r²SCAN+rVV10 gives the band of the antisymmetric C-H stretch of CH3 bonded to N (the higher in wavenumber of 2 such; 5 modes per cell) at the reacting site after the step Mg-O-H* + Hf(NMe2)4 → Mg-O-Hf(NMe2)3* + HNMe2 (earlier: MgCp2 binds at O-H and loses Cp as CpH, then H2O replaces the grafted group's Cp with OH, releasing CpH) on α-cristobalite SiO2(101) with 4.9 single silanols per nm² (1.6 nm² cell) (remark: such values missed their lab check in r2SCAN+rVV10; the product may have lower forms) a harmonic wavenumber of the band's lowest mode of 3050 cm-1 and a harmonic wavenumber of the band's highest mode of 3083 cm-1. DFT-HSE06 predicts that Ti_Al–Si_Al in wurtzite AlN (P6_3mc) (defect charge -1, electron spin 3/2, point symmetry ~C1) has a net spin on all the Al atoms of 0.58 electrons, a net spin on all the N atoms of 0.53 electrons, a net spin on all the Si atoms of 0.03 electrons and a net spin on all the Ti atoms of 1.87 electrons. HSE06-D3(BJ)//r²SCAN+rVV10 predicts that the reaction GeCl3* + H* → GeCl2* + HCl(g) (elimination from an adsorbed fragment; the group's Cl leaves with the other site's H) at the two atoms of one dimer (Si-GeCl3 and Si-H) on (001)-oriented Si with an otherwise H-saturated 2×1 surface reconstruction (2.36 nm² supercell) (remark: its k-points omit Γ, so the gap may be too wide; the path's product lies well above the lowest) has a calculated gap of the thin slab with its surface states (after the step, with any gaseous product gone) of 1.10 eV, a highest occupied level of the slab (after the step, with any gaseous product gone, relative to vacuum) of -5.32 eV and a lowest unoccupied level of the slab (after the step, with any gaseous product gone, relative to vacuum) of -4.22 eV. PBEsol + non-self-consistent spin-orbit coupling on rescaled r²SCAN geometries gives a freestanding 1.13 nm thick membrane with (10-11) surface orientation, made of hexagonal TaSi2 (P6_222) (29 atomic planes, both surfaces truncated at the Si plane 0.67 Å above the next Si plane, current in the [1-210] direction at 300 K) (remark: not checked against measurements) a ballistic conductance per width of 3.33 G₀/nm, a ballistic conductance per cross-sectional area of 0.229 ×10¹⁵ S/m², a ratio to the bulk's ballistic conductance per area of 0.616 and a ratio to the bulk's conductivity (at the same constant relaxation time) of 0.279. G0W0@ωB97X-D3(BJ)//ωB97X-D3(BJ) predicts that gaseous Hdmae (name: 2-dimethylaminoethanol) has a binding energy of occupied level 7 (counted from the highest, with levels of like energy grouped) of 14.3 eV, a binding energy of occupied level 8 (counted from the highest, with levels of like energy grouped) of 14.9 eV, a binding energy of occupied level 9 (counted from the highest, with levels of like energy grouped) of 15.5 eV, a binding energy of occupied level 10 (counted from the highest, with levels of like energy grouped) of 16.5 eV, a binding energy of occupied level 11 (counted from the highest, with levels of like energy grouped) of 16.6 eV and a binding energy of occupied level 12 (counted from the highest, with levels of like energy grouped) of 17.2 eV. r²SCAN on r²SCAN+rVV10 geometries predicts that a surface O atom (bonded to 2 Hf, and to Hf of the adsorbate; 0.3 Å below the adsorbate-free surface's top heavy atom) beside intact adsorbed HfCl4 on hydroxylated m-HfO2(001) at a bridging OH coverage of 7.6 nm⁻² (0.95 nm⁻² coverage) (remark: partly dissociated, with a bond stretched by over 18%) has a Bader charge of O (ground state) of -1.28 e and a Bader charge of O (with the core hole, counting its charge) of -0.78 e. harmonic transition-state theory on optB88-vdW//rev-vdW-DF2 gives the reaction CH2NCH* → CH2NC* + H* on Al/Cu-terminated η2-CuAl(001) (axes b < c < a) (remark: the same calculation in rev-vdW-DF2 missed its lab check on barriers) a log10 of the forward rate constant in s⁻¹ (200 °C) of -1.0, a log10 of the forward rate constant in s⁻¹ (300 °C) of 1.6, a log10 of the forward rate constant in s⁻¹ (400 °C) of 3.5 and a log10 of the backward rate constant in s⁻¹ (300 °C, per site at unit coverages) of 6.9. PBEsol on r²SCAN+rVV10 geometries predicts that a freestanding (100)-oriented HfO2 thin film 6 cation layers thick, cut from the ferroelectric orthorhombic Pca2_1 phase (c as the polar axis, adsorbate-free 1×2 supercell of area 51 Å² containing 2 In_Hf and 1 V_O, dopants in the second cation layer from the surface) (remark: the same calculation in r2SCAN+rVV10 missed its lab check; the doped film is only metastable with the dopants in the middle; includes a rearrangement of a face with the dopants in the middle) has a segregation energy from the film's middle (negative if favorable) of -0.150 eV per In. ωB97X-D3(BJ) predicts that the product complex of the gas-phase ligand exchange Cu(dmap)2 + SiH2I2 → Cu(dmap)I + SiH2IOCH(CH2N(CH3)2)(CH3) (doublet; dmap: 1-dimethylamino-2-propoxide) has an entropy at 298 K and 1 bar relative to the separated reactants of -194.5 J/(mol K), a total Hirshfeld charge on the first reactant's atoms of 0.28 e and a net spin population on the first reactant's atoms of 0.92. r²SCAN+rVV10 predicts that H-terminated 4H-SiC(000-1) (one H per top C atom) after adsorption of 6.1 HF per nm² (0.98 nm² surface cell) (remark: a rebuilt layer, which a real surface needn't reach; from a provisional projection; on the hexagonally stacked one of this polytype's two terraces) has a mean ICOHP of the intact back bonds to Si before the modification (surface C bonded to 1 H of the added atoms) of -7.24 eV and a mean ICOHP of the intact back bonds to Si after the modification (surface C bonded to 1 H of the added atoms) of -7.41 eV. HSE06 on r²SCAN geometries gives a Zn atom (bonded to 4 O; 3.25 Å from the defect) at interstitial H (charge -1; as H on metal; nearest metals Zn at 1.6 Å, Zn at 1.8 Å, Zn at 2.2 Å, Zn at 3.3 Å and Zn at 3.3 Å) in amorphous In-Zn oxide (In:Zn = 1:5) (remark: such values missed their lab check; a learned potential made the glass; usually not the lowest form at this charge; includes a lasting rearrangement of the glass) a quadrupole coupling C_Q of ⁶⁷Zn of -15.8 MHz. DFT-r2SCAN gives B diffusing along the (10-11)[1-210] STGB of hcp Ru (remark: this method missed its lab check) a segregation energy from its most stable site in bulk Ru (negative if bound) of -0.52 eV. DFT-HSE06 gives Re_Ga in monoclinic InGaZnO4 (P2/m) (Ga and Zn ordered in rows, charge +2, spin 1, about Cs symmetry, nucleus: O with 1 Re at 1.86 Å, 1 Ga at 1.99 Å and 1 Zn at 2.11 Å, 1.86 Å from the atom with the most spin, mean of 2 alike) a principal ¹⁷O hyperfine value (smallest in size) of 4.67 MHz, a principal ¹⁷O hyperfine value (middle in size) of 6.07 MHz, a principal ¹⁷O hyperfine value (largest in size) of -22.7 MHz and a core-polarization part of the isotropic ¹⁷O hyperfine coupling of 5.69 MHz. PBEsol on HSE06 geometries predicts that a vanadium-for-indium substitution in c-In2O3 (charge 0, spin 1, on the In site with 6 O at a mean 2.19 Å, about C2 symmetry, nucleus: In with 6 O at 2.14 to 2.23 Å, 3.33 Å from the atom with the most spin, mean of 2 alike) (remark: rough, as it's sensitive to the k-mesh; the isotropic part lacks core polarization) has an isotropic ¹¹⁵In hyperfine coupling a of 55.5 MHz and an axial ¹¹⁵In hyperfine coupling b (A∥ = a + 2b) of 0.91 MHz. G₀W₀@r²SCAN + r²SCAN relaxation energies predicts that C on In's site in InAl3P4 (P-43m) (an ordered alloy) (remark: a charge may not be stable; the host's gap may be too narrow; not converged with the cell's size; not checked against measurements) has a transition level above valence band (+1/0) of 1.81 eV and a transition level above valence band (0/-1) of 1.91 eV. optB88-vdW//rev-vdW-DF2 gives the reaction Zr(N(CH3)2)4(g) + 3 Al(CH3)3(g) → ZrAl3(s) + 4 CH3NCH2(g) + 5/2 C2H6(g) + 4 CH4(g) (remark: this method missed its lab check, putting depositions too far uphill) an electronic reaction energy of 1.01 eV, a reaction free energy with each gas at 1 bar (200 °C) of -2.30 eV, a reaction free energy with each gas at 1 bar (300 °C) of -2.96 eV and a reaction free energy with each gas at 1 bar (400 °C) of -3.60 eV. DFT-PBEsol predicts that interstitial B at the Σ5 (210)[001] symmetric tilt grain boundary in fcc Cu (one B atom per 0.14 nm² of boundary, pulled along its normal at 0 K with the lateral lattice held, 30-site bicrystal 3.6 Å across at its narrowest with boundaries 12 Å apart, strain counted from the clean bicrystal's length, tension positive) has a normal stress (at 18% strain) of 20.3 GPa, a normal stress (at 21% strain) of 21.4 GPa, a normal stress (at 24% strain) of 22.1 GPa, a normal stress (at 27% strain) of 22.6 GPa and a normal stress (at 28.5% strain) of 22.7 GPa. DFT-r2SCAN gives Li_i in hexagonal Ta5N6 (P6_3/mcm) (remark: not checked against measurements; the ideal crystal is unstable in this method) a solution energy (against bulk Li) of -1.02 eV. r²SCAN+rVV10 predicts that one Cd atom on suspended single-layer 1H-WSe2 with two adjacent Se2 double vacancies, each an empty column (at its adsorption site) (remark: this method missed its lab check) has a distance from the sheet's mid-plane of 2.09 Å. HSE06 ΔSCF on r²SCAN+rVV10 geometries predicts that a surface O atom (bonded to H and 3 Al; donating an H bond to Br; 0.1 Å above the adsorbate-free surface's top heavy atom) beside reacted HBr (split into Br (on Al) and H (on O)) on bare α-Al2O3 (1-102) substrate (0.82 nm⁻² coverage) (remark: its lab check passed, but had no case like this; other products may be lower) has a core-level O 1s binding energy (from the vacuum level of the adsorbate-free surface, calibrated to one measured line) of 537.63 eV and a core-level O 1s binding-energy shift (relative to the substrate's own line) of 1.72 eV. r²SCAN + a Boltzmann size-effect model gives CaAg2 (Imma) ((010) top surface, current along [100], single crystal with fully diffuse surfaces) (remark: not checked against measurements; its bulk resistivity comes from a calculation that missed its lab check) a thin-film resistivity at 295 K (5 nm thick) of 13.0 μΩ cm, a thin-film resistivity at 295 K (10 nm thick) of 9.50 μΩ cm and a thin-film resistivity at 295 K (20 nm thick) of 7.57 μΩ cm. LDA + Landauer transport gives the Σ9 (221) symmetric tilt grain boundary about the [1-10] axis in CsCl-type RuAl with Co in place of Ru (segregant areal density 1.25 nm^-2) (remark: the same calculation in r2SCAN missed its lab check on pure metals' clean boundaries; what a magnetic solute adds depends strongly on the functional; may not be converged) a specific resistance of one spin channel alone (spin up) of 1.95 fΩ m² and a specific resistance of one spin channel alone (spin down) of 1.71 fΩ m². HSE06 ΔSCF gives a Zn atom (bonded to 3 O at 1.83 to 2.08 Å and 1 N at 2.02 Å; bonded to the added N; 0.2 Å into the amorphous InGaZnO4 from the interface) at N on O's site with added H (charge 0; 0.7 Å into the amorphous InGaZnO4 from the interface) in a stack of amorphous Al2O3 on amorphous InGaZnO4 (remark: atoms' shifts narrowly missed their lab check; one small model of the interface; includes a wider rearrangement of the stack) a core-level Zn 2p binding-energy shift (relative to the same atom without the defect) of 0.46 eV. transition-state theory with Eckart tunneling on r²SCAN-D4//ωB97X-D3(BJ) gives the gas-phase addition Mo((CH3)3CN)2Cl2 + SiH2Cl2 → Mo(SiH2ClNC(CH3)3)((CH3)3CN)Cl3 (remark: not checked against measurements; part of the path wasn't followed, so the barrier may be higher; may be far slower at low pressure) a log10 of the rate constant in cm³ molecule⁻¹ s⁻¹ (100 °C, high-pressure limit) of -25.8, a log10 of the rate constant in cm³ molecule⁻¹ s⁻¹ (200 °C, high-pressure limit) of -23.8, a log10 of the rate constant in cm³ molecule⁻¹ s⁻¹ (300 °C, high-pressure limit) of -22.5 and a log10 of the rate constant in cm³ molecule⁻¹ s⁻¹ (400 °C, high-pressure limit) of -21.6.